Calculated properties

## an isolated pair of neutral Y and Ag atoms, lowest electronic state found, relative to the separate atoms
scalar-relativistic LDA results
remark: not checked against measurements
interaction energy at a separation of 1.3 Å: 50.86 eV
interaction energy at a separation of 1.4 Å: 32.68 eV
interaction energy at a separation of 1.5 Å: 20.78 eV
interaction energy at a separation of 1.6 Å: 12.99 eV
interaction energy at a separation of 1.8 Å: 4.451 eV
interaction energy at a separation of 2 Å: 0.511 eV

## an isolated pair of neutral P and Cs atoms, lowest electronic state found, spin-unrestricted
scalar-relativistic ωB97M-V results
remark: unlike r2SCAN's
twice the total spin projection (2S_z) at 0.25 Å: 2
twice the total spin projection (2S_z) at 1 Å: 0.00
twice the total spin projection (2S_z) at 2.4 Å: 0.00

## N-doped tetragonal (P42/nmc) HfO2 with N on 9.38% of anion sites and charge-compensating O vacancies on 4.69% of O sites, Hf32O55N6 cell at its equilibrium lattice parameters
DFT-PBEsol results
remark: not checked against measurements; the tetragonal cell has distorted in this method
computed E_g (counting any defect levels): 3.5 eV

## gaseous pyrazole⁺, doublet, cation of: pyrazole
ωB97X-D3(BJ) results
zero-point energy: 1.912 eV

## C (Fd-3m), Al_C-H_i complex, most stable geometry for each charge state
DD-r2SCAN results
remark: the pair may not be bound
(0/-1) acceptor level above the valence band: 4.48 eV
d(E_T − E_V)/dp, 0/-1 level: 18 meV/GPa
d[E_C − ε(0/-1)]/dP: -12 meV/GPa

## perovskite SrTiO3 with 4 Ba for Sr in 8 formula units, one quasi-random cell, (001) film at 0% biaxial strain, space group Cc, pseudocubic axes a ≤ b
DFT-PBEsol results
remark: the same calculation in r2SCAN+rVV10 missed its lab check; for one orientation of the dopants; the cell is polar, so this may be a frozen ferroelectric's response; r2SCAN+rVV10 missed a lab check of how strain shifts anatase's soft mode; omits the quantum motion that keeps real SrTiO3 non-polar
wavenumber of the soft transverse optical phonon polarised along a: 133 cm⁻¹
frequency of the b-polarised soft phonon: 133 cm⁻¹
frequency of the soft mode polarized along c: 91 cm⁻¹
soft-mode dielectric strength normalised to the sum over all polar phonons (E ∥ a): 0.29
soft-mode fraction of the ionic dielectric constant along b: 0.29
Δε_soft/ε_ion along c: 0.16

## amorphous In-Ga-Zn oxide (In:Ga:Zn = 1:1:4), O atom (bonded to 1 Ga and 2 Zn; to 1 Ga and 3 Zn without the defect; 3.32 Å from the defect) at an O vacancy holding one H (charge +1; as H on metal; the missing O was bonded to 1 In and 3 Zn; nearest metals Zn at 1.9 Å, Zn at 1.9 Å, Zn at 1.9 Å, In at 2.4 Å and Zn at 3.4 Å)
HSE06 on r2SCAN geometries results
remark: such values missed their lab check; a learned potential made the glass
C_Q (e²qQ/h) of ¹⁷O: -3.10 MHz

## amorphous mixed oxide of indium, gallium and zinc in the atomic proportions 2:1:2, O atom (bonded to 2 In and 1 Zn; 3.94 Å from the defect) at interstitial H (charge -1; as a hydroxyl; nearest metals Zn at 2.3 Å, Zn at 2.4 Å, In at 2.5 Å, In at 2.7 Å and In at 3.3 Å)
DFT (r2SCAN) results
remark: such values missed their lab check; a learned potential made the glass; metals trap two of the electrons, and in HSE06 such forms are almost never as stable as charge +1; includes a lasting rearrangement of the glass
C_Q (e²qQ/h) of ¹⁷O: 3.59 MHz
asymmetry η_Q of the quadrupole coupling tensor: 0.33

## gaseous SiF3(Me-amd), name: (N,N'-dimethylacetamidinato)trifluorosilane
binary-encounter-Bethe (BEB) theory on Hartree-Fock orbitals with an ωB97M-V threshold results
remark: not checked against measurements
total electron-impact ionization cross section Q_ion(10 eV): 0.157 Å²
total electron-impact ionization cross section Q_ion(12 eV): 0.443 Å²
total electron-impact ionization cross section Q_ion(15 eV): 1.06 Å²
total electron-impact ionization cross section Q_ion(20 eV): 3.61 Å²
total electron-impact ionization cross section Q_ion(30 eV): 9.24 Å²
total electron-impact ionization cross section Q_ion(50 eV): 15.0 Å²

## wurtzite AlN, B_Al-Li_Al complex, most stable geometry for each charge state
DD-r2SCAN results
remark: not checked against measurements
lowest eigenvalue of the elastic dipole tensor in charge state -2, with the Fermi level at the VBM (positive for lattice expansion): -22.0 eV
middle eigenvalue of the elastic dipole tensor, charge state -2, E_F at the valence band maximum (positive for lattice expansion): -1.7 eV
highest principal component of the elastic dipole tensor, P_max (charge state -2, Fermi level at the valence band maximum, positive for expansion of the host): 2.4 eV

## gaseous BI2, name: boron diiodide
ωB97M-V//ωB97X-D3(BJ) results
remark: not checked against measurements
vertical ionization energy: 7.79 eV
vertical electron affinity EA_v: 1.07 eV
adiabatic electron affinity (AEA): 1.96 eV
vertical electron detachment energy of the anion: 2.75 eV

## splitting of SiClCH2CHCH2* into CH2CHCH2* + SiCl* on the mixed nickel/silicon-terminated NiSi(111) surface
harmonic transition-state theory on rev-vdW-DF2 results
remark: this method missed its lab check on barriers; the surface itself rearranges
log10(k_f/s⁻¹) at 200 °C: 3.5
log10(k_f/s⁻¹) at 300 °C: 5.4
log10(k_f/s⁻¹) at 400 °C: 6.7

## an As dangling bond (backed by two Ga and one Al) near the interface of Al2O3 on As-terminated GaAs(001), 1.0 Å into the GaAs from interface 2, the lower As-terminated (001) face of GaAs against Al2O3, total charge 0, reaction: among the atoms of As• + HF, a step that breaks As-H and Al-F and forms As-H and Al-F
LC-ωPBE results
remark: one path at one site in one model; the dangling bond's spin starts on another atom; an end point may not be fully relaxed; not checked against measurements
energy of the initial state relative to the neutral passivated site alone and a free H atom: -3.25 eV
energy of the final state relative to the neutral passivated site alone and a free H atom: -1.95 eV

## gaseous CH2CCO
PBE0-D3(BJ) results
μ: 2.52 D
energy of the highest occupied molecular orbital (HOMO): -6.85 eV
computed ΔE_HOMO-LUMO: 4.07 eV
zero-point energy, E_ZPE: 98.6 kJ/mol
standard molar entropy at 298 K: 275 J/(mol K)

## gas-phase reaction ScCp3 + H2O → ScCp2(OH) + CpH
PBE0-D3(BJ) results
magnitude of the imaginary vibrational frequency at the first-order saddle point: 1089 cm⁻¹
TS O-H bond distance (cleaving bond): 1.333 angstrom
TS Sc-C bond distance (cleaving bond): 3.658 angstrom
TS C-H bond distance (bond being made): 1.333 angstrom
TS Sc-O bond distance (bond being made): 2.051 angstrom

## monoclinic ZrO2, Mn_i
DD-RSH-CAM results
shortest Mn–O separation, defect charge -3: 2.05 angstrom